Compound & Symmetry & System & Method & Remark & E$_{vac}$ − E$_{CBM}$ [eV] \\
\hline
In$_5$PAs$_3$Sb & Imm2 & (010) face, 8.7 Å film & DFT (LDA) & - & 4.32 \\
SrGeN$_2$ & P2$_1$/c & (001) face, 5.2 Å film & SCAN+rVV10 & - & 1.84 \\
Hf$_4$ZrS$_4$Se$_6$ & - & atomically thin sheet & HISS & - & 4.92 \\
Ba5Bi2O2 & C2/m & (001) surface, 15.5 Å film & DFT-PBEsol & - & 1.93 \\
SrMnZrN3 & P21/m & (010) surface, 9.9 Å film & DFT-PBEsol & doubtful & 3.13 \\
NaYSSe & R3m & (11$\bar{2}$0) face, 8.0 Å film & DFT-PBEsol & - & 2.79 \\
ScAgF$_4$ & P2$_1$/c & (110) face, 9.7 Å film & DFT-r2SCAN & - & 4.05 \\
ordered PbS$_{0.25}$Te$_{0.75}$ & C2/m & (100) face, 7.3 Å film & DFT-PBEsol & - & 4.98 \\
AgInSe$_2$ & Pna2$_1$ & (010) face, 12.8 Å film & DFT-r2SCAN & - & 4.63 \\
ordered Hg$_{0.6}$Zn$_{0.4}$Te & Imm2 & (010) face, 11.2 Å film & MS-B86bl & - & 4.01 \\
Ca2AgAuAs2 & - & (11-20) film, about 9 Å thick, with Cu for the outermost Ag & DFT-HSE06 & - & 3.25 \\
In2ZrF6 & C2/m & (010) surface, 7.7 Å film & DFT-r2SCAN & - & 3.30 \\
wurtzite-derived orthorhombic ZnSnN$_2$ & Pna2$_1$ & (010) face, 10.1 Å film & HSE12s & - & 4.59 \\
MgGe$_2$I$_6$ & C2/m & atomically thin sheet, 2 layers & rSCAN & - & 3.42 \\
In$_4$AlAsSb$_4$ & Imm2 & (010) face, 9.0 Å film & vdW-DF & - & 3.80 \\
MgCdZn$_3$Te$_5$ & - & (010) slab, about 9 Å thick (on the ordered crystal's own axes), with S for the outermost Te & DFT-r2SCAN & - & 3.73 \\
SnSeTe & Pnma & (010) face, 6.0 Å film & WC & - & 4.44 \\
CsICl$_6$ & R$\bar{3}$m & (11$\bar{2}$0) face, 20.0 Å film & HSEsol & - & 4.65 \\
Na$_2$CN$_2$ & C2/m & (100) face, 11.8 Å film & rev-vdW-DF2 & - & 2.06 \\
HgZn$_3$S$_3$Se & R3m & (11$\bar{2}$0) face, 7.8 Å film & DFT-r2SCAN & - & 4.08 \\
NaO & Immm & (010) surface, 19.4 Å film & DFT-r2SCAN & - & 2.01 \\
Al$_6$AsSb$_5$ & C2 & (100) face, 12.9 Å film & DFT (LDA) & - & 4.42 \\
Li$_2$RaSiS$_4$ & I$\bar{4}$2m & (100) face, 6.6 Å film & DFT-HSE06 & - & 2.75 \\
BaSrNCl & R3m & (11$\bar{2}$0) face, 7.9 Å film & r2SCAN+D4+SOC & - & 1.05 \\